Q: What does DFT-HSE06 give for Ca on Al's site next to Mg on Al's site in alpha-Al2O3 (R-3c) (charge -1, spin 1/2, about C1 symmetry, nucleus: O with 3 Al at 1.85 to 1.97 Å and 1 Mg at 2.21 Å, 2.16 Å from the atom with the most spin)?
A: The principal component of A(¹⁷O) with the smallest absolute value is 6.98 MHz, the intermediate-magnitude principal value of the ¹⁷O hyperfine tensor is 7.42 MHz, the ¹⁷O HFC principal value Aii (greatest in magnitude) is -208 MHz and the core-polarisation term of the isotropic ¹⁷O HFCC is 60.0 MHz.

Task: estimate the DFT-r2SCAN result for grain-boundary diffusion of interstitial B along the Σ3 (112)[1-10] STGB of CsCl-type RhAl (remark: not checked against measurements).
Answer: segregation energy relative to the same defect in bulk RhAl (negative = favourable) -2.22 eV

Q: What does transition-state theory on r2SCAN+rVV10 give for the reaction H2 → H* + H* (dissociative adsorption) on pristine α-quartz SiO₂(0001) reconstructed to close the surface with siloxane bridges (calculated in a cell of 1.44 square nanometers) (remark: this method missed its lab check on barriers; another bond may react more easily; may be largely strain)?
A: The log10 reaction rate (s⁻¹ per free site, from the gas, 1 Torr, 100 °C) is -42.1, the log10 reaction rate (s⁻¹ per free site, from the gas, 1 Torr, 200 °C) is -32.3, the log10 reaction rate (s⁻¹ per free site, from the gas, 1 Torr, 300 °C) is -26.0 and the log10 reaction rate (s⁻¹ per free site, from the gas, 1 Torr, 400 °C) is -21.5.

Task: estimate the harmonic transition-state theory on optB88-vdW//rev-vdW-DF2 result for the reaction SiH3CH3* → CH3* + SiH3* on Si-terminated PtSi(011) (axes b < a < c) precovered with 15.8 Si per nm² (1.58 nm² of surface per periodic cell) (remark: the same calculation in rev-vdW-DF2 missed its lab check on clean surfaces' barriers; the surface itself rearranges; the layer rearranges into a lower form than its reference; the search may have missed a lower arrangement of the layer).
Answer: log10 of the reverse rate constant in s⁻¹ at 300 °C, per site at unit coverages -16.8

Task: estimate the HSE06-D3(BJ)//r2SCAN+rVV10 result for a neutral S atom on As's site in clean GaAs(001) with the β2(2×4) reconstruction (cell cross-section 2.55 nm² parallel to the surface) (remark: r2SCAN+rVV10 missed its lab check; includes a rearrangement of the surface; the reference has a trapped carrier, so it depends on that one's depth).
Answer: segregation energy from the seventh atomic layer to the third atomic layer (a threefold site next to one anion) (negative if favourable) -1.09 eV

Q: What does DFT-r2SCAN give for solute Y atoms in Ru (elemental ruthenium) (P6₃/mmc) (remark: this method missed its lab check on differences between solutes)?
A: The activation energy for vacancy-mediated diffusion at equilibrium, referenced to the most stable site is 4.25 eV.

Task: estimate the r2SCAN-D4//ωB97X-D3(BJ) result for the gas-phase dissociative electron attachment e⁻ + Hf(NHMe)(NMe2)3 → Hf(NMe2)3⁻ + NHMe (remark: not checked against measurements).
Answer: thermochemical threshold at 0 K 3.97 eV

Task: estimate the PBEsol on HSE06 geometries result for the C_O-Ti_Hf associate in monoclinic hafnium(IV) oxide (P2₁/c) (charge -1, spin 1/2, on the O site with 4 Hf at a mean 2.20 Å, about C1 symmetry, nucleus: Hf with 6 O at 2.03 to 2.26 Å and 1 C at 2.34 Å, 2.34 Å from the atom with the most spin) (remark: hardly checked against measurements for such a metal; this charge is never the stable one; the isotropic part lacks core polarization).
Answer: isotropic hyperfine coupling constant of ¹⁷⁷Hf 83.7 MHz and dipolar ¹⁷⁷Hf hyperfine coupling constant T (A∥ = a_iso + 2T) 13.0 MHz

Q: What does LC-ωPBE-D3(BJ)/SMD//B3LYP-D4 give for the aqueous cleavage of the Ga-O bond of GaCl2(H2O)-OGa(OH)2(H2O) (a cluster model of Ga2O3) by H3PO4 (3 further explicit waters, etchant at 1 mol/L, a path on which the metal first binds the new group) (remark: this method missed its lab check; includes the metal's uptake of water; the metal may hold too few waters; forms with a further bridge, which can be much lower, were left out)?
A: The relative Gibbs energy of the pre-reactive complex (25 °C, separated reactants as zero) is -9.8 kJ/mol, the ΔG of TS1 for Ga-O bond formation at 25 °C with respect to the separate reactants is 9.5 kJ/mol, the Gibbs free energy of TS2 (Ga–O bond cleavage) relative to the separated reactants at 25 °C is 5.1 kJ/mol and the ΔG of the product complex vs. separated reactants (25 °C) is -24.3 kJ/mol.

Q: What does LAK on r2SCAN geometries give for an O atom (bonded to 2 In and 1 Ga at 1.84 to 2.18 Å) in a-InGaZnO (In:Ga:Zn = 3:1:1) (melt-quench model no. 6, without defects) (remark: such values missed their lab check; a learned potential made the glass)?
A: The ¹⁷O quadrupolar coupling constant C_Q is 3.46 MHz.

Task: estimate the DFT-r2SCAN result for an interstitial C atom at the NiAl(110) / N-terminated wz-AlN(000-1) coincidence heterointerface (lowest-energy site, one solute atom per 0.93 nm², 8:11 surface unit cell match, twist angle 12.4°, AlN strain 3.7% and -2.7%) (remark: an idealized interface, with no sites tried inside the AlN).
Answer: distance from the C solute to the nearest Ni atom 1.83 Å, distance from the C solute to the nearest Al atom 2.09 Å, net Bader charge of the C solute -1.19 e and C solute Voronoi volume 10.2 Å³

Task: estimate the transition-state theory on r2SCAN+rVV10 with PBEsol's prefactor result for Mg adatom at a close-packed V(110) step (remark: this method missed its lab check on barriers; the search for paths was incomplete; a saddle lies slightly off the traced path; only a scale, as the barrier is under 3 kT).
Answer: hopping rate per path along the step edge, at its foot, at 400 °C 1.3e+11 s⁻¹